Computed values

Task: estimate the DFT-r2SCAN result for orthorhombic MgCdPtO₄ [No. 74].
Answer: theoretical density 7.72 g/cm^3, E_compound − E_competing phases 0 meV per atom and atomisation energy per atom 4.37 eV per atom

When WS2 (P63/mmc) is measured, the density is 7.5 g/cm³ (tungstenite, hexagonal, 283 K).
Task: estimate the optB86b-vdW result for tungstenite (tungsten disulphide) [No. 194].
Answer: theoretical density 7.60 g/cm^3 and E_compound − E_competing phases -894 meV per atom

Q: What does DFT-r2SCAN give for tetragonal LiSn [No. 139]?
A: The theoretical density is 5.15 g/cm^3, the atomisation energy per atom is 2.72 eV per atom and the DOS at the Fermi level is 0.357 per eV per atom.

Q: What does DFT-r2SCAN give for rhombohedral GaGeS [No. 166]?
A: The theoretical density is 4.21 g/cm^3, the E_compound − E_competing phases is 49 meV per atom and the atomisation energy per atom is 3.69 eV per atom.

Q: What does r2SCAN+rVV10 give for triclinic Na₄WO₅ [No. 2]?
A: The theoretical density is 5.05 g/cm^3, the E_compound − E_competing phases is -143 meV per atom and the atomisation energy per atom is 4.92 eV per atom.

Task: estimate the DFT-r2SCAN result for tetragonal MgIr₄Al₃ [No. 123].
Answer: theoretical density 13.27 g/cm^3, E_compound − E_competing phases -15 meV per atom and DOS at the Fermi level 0.13 per eV per atom

Q: What does r2SCAN+rVV10 give for tetragonal CsInSe₂ [No. 122]?
A: The theoretical density is 4.80 g/cm^3, the E_compound − E_competing phases is 62 meV per atom and the atomisation energy per atom is 3.30 eV per atom.

Q: What does DFT-PBEsol give for orthorhombic CsAgO₂ [No. 63]?
A: The theoretical density is 4.80 g/cm^3.

Task: estimate the DFT-r2SCAN result for Ba7B16O31 [C2].
Answer: theoretical density 3.63 g/cm^3 and atomisation energy per atom 6.58 eV per atom

As measured, TaS2 (hexagonal) has a density of 6.86 g/cm³ (298 K).
Q: What does optB86b-vdW give for 4Hb-TaS2 [P63/mmc]?
A: The theoretical density is 7.13 g/cm^3 and the DOS at the Fermi level is 0.54 per eV per atom.

Experimentally, KAuO2 (Pmmm) has a density of 7.06 g/cm³ (X-ray powder diffraction).
Q: What does DFT-r2SCAN give for orthorhombic potassium aurate [No. 47]?
A: The theoretical density is 6.96 g/cm^3 and the E_compound − E_competing phases is -113 meV per atom.

Task: estimate the r2SCAN+rVV10 result for monoclinic KHfSeS [No. 11].
Answer: theoretical density 5.91 g/cm^3, atomisation energy per atom 4.95 eV per atom and DOS at the Fermi level 0.349 per eV per atom

Task: estimate the r2SCAN+rVV10 result for trigonal Sr₂HgN [No. 164].
Answer: theoretical density 6.44 g/cm^3, E_compound − E_competing phases 23 meV per atom, atomisation energy per atom 3.02 eV per atom and DOS at the Fermi level 0.33 per eV per atom

Q: What does DFT-r2SCAN give for monoclinic Pb₂GeS₄ [No. 15]?
A: The theoretical density is 4.99 g/cm^3, the E_compound − E_competing phases is 79 meV per atom and the atomisation energy per atom is 3.56 eV per atom.

Q: What does DFT-r2SCAN give for hexagonal NaHgP [No. 186]?
A: The theoretical density is 6.10 g/cm^3 and the DOS at the Fermi level is 0.017 per eV per atom.

Q: What does DFT (LDA) give for RbBiTi2O6 [Imm2]?
A: The theoretical density is 6.59 g/cm^3.

Task: estimate the DFT-r2SCAN result for rhombohedral ScInF₆ [No. 148].
Answer: theoretical density 3.65 g/cm^3 and E_compound − E_competing phases 1 meV per atom

Task: estimate the r2SCAN+rVV10 result for tetragonal thallium niobate [No. 99].
Answer: theoretical density 7.56 g/cm^3 and atomisation energy per atom 5.85 eV per atom

Task: estimate the r2SCAN+rVV10 result for orthorhombic Cs₃GeI₃Br₂ [No. 25].
Answer: theoretical density 4.46 g/cm^3, E_compound − E_competing phases 32 meV per atom and atomisation energy per atom 2.93 eV per atom

Q: What does DFT-r2SCAN give for tetragonal Hf₃Zr₃NiTe₂ [No. 107]?
A: The theoretical density is 9.01 g/cm^3, the E_compound − E_competing phases is 269 meV per atom, the atomisation energy per atom is 5.41 eV per atom and the DOS at the Fermi level is 1.03 per eV per atom.

Task: estimate the DFT-r2SCAN result for YCu2Al3 [P6/mmm].
Answer: theoretical density 5.00 g/cm^3, E_compound − E_competing phases -7 meV per atom, atomisation energy per atom 4.26 eV per atom and DOS at the Fermi level 0.25 per eV per atom

Q: What does r2SCAN+rVV10 give for rhombohedral La₂GeSiTe [No. 160]?
A: The theoretical density is 6.21 g/cm^3, the E_compound − E_competing phases is 12 meV per atom, the atomisation energy per atom is 5.20 eV per atom and the DOS at the Fermi level is 0.42 per eV per atom.

Task: estimate the DFT-r2SCAN result for tetragonal Mg₂Ag₂Al [No. 107].
Answer: theoretical density 5.45 g/cm^3, E_compound − E_competing phases 49 meV per atom, atomisation energy per atom 2.67 eV per atom and DOS at the Fermi level 0.24 per eV per atom

Task: estimate the DFT-r2SCAN result for monoclinic Fe₇N [No. 12].
Answer: theoretical density 7.54 g/cm^3, E_compound − E_competing phases 33 meV per atom, atomisation energy per atom 4.71 eV per atom and DOS at the Fermi level 0.39 per eV per atom